Computed values

orthorhombic chromium monoboride; r²SCAN; reflectivity at 450 nm 46 %; reflectivity at 550 nm 50 %; reflectivity at 633 nm 57 %; reflectivity at 650 nm 58 %
La4YSb5 (I4/m); r2SCAN+rVV10; reflectivity at 450 nm 38 %; reflectivity at 550 nm 37 %; reflectivity at 633 nm 36 %; reflectivity at 650 nm 36 %
tetragonal La2Pd4Ga3Sn (P-4m2); r²SCAN; reflectivity at 450 nm 41 %; reflectivity at 550 nm 60 %; reflectivity at 633 nm 69 %; reflectivity at 650 nm 69 %
tetragonal Ca2Rh3CuGe4 (P-4m2); r²SCAN; reflectivity at 450 nm 44 %; reflectivity at 550 nm 55 %; reflectivity at 633 nm 70 %; reflectivity at 650 nm 72 %
Ca2YScSe4 (P2/m); r²SCAN; reflectivity at 450 nm 10 %; reflectivity at 550 nm 7 %; reflectivity at 633 nm 18 %; reflectivity at 650 nm 22 %
hexagonal LaPtSb (P6_3/mmc); r2SCAN+rVV10; reflectivity at 450 nm 39 %; reflectivity at 550 nm 40 %; reflectivity at 633 nm 47 %; reflectivity at 650 nm 47 %
Sr2UNpN6 (C2/m); r²SCAN; reflectivity at 450 nm 30 %; reflectivity at 550 nm 36 %; reflectivity at 633 nm 36 %; reflectivity at 650 nm 35 %
orthorhombic SrPt2Zn5 (Immm); r²SCAN; reflectivity at 450 nm 64 %; reflectivity at 550 nm 70 %; reflectivity at 633 nm 70 %; reflectivity at 650 nm 71 %
tetragonal CaLaPd4Si4 (P4/mmm); r²SCAN; reflectivity at 450 nm 38 %; reflectivity at 550 nm 52 %; reflectivity at 633 nm 62 %; reflectivity at 650 nm 64 %
hexagonal Au5Zn4 (P6_3/mcm); r²SCAN; reflectivity at 450 nm 69 %; reflectivity at 550 nm 72 %; reflectivity at 633 nm 77 %; reflectivity at 650 nm 77 %
hexagonal CaGa3 (P6_3/mmc); r²SCAN; reflectivity at 450 nm 66 %; reflectivity at 550 nm 69 %; reflectivity at 633 nm 70 %; reflectivity at 650 nm 69 %
rhombohedral LaRh2Ir (R-3m); r²SCAN; reflectivity at 450 nm 58 %; reflectivity at 550 nm 61 %; reflectivity at 633 nm 65 %; reflectivity at 650 nm 66 %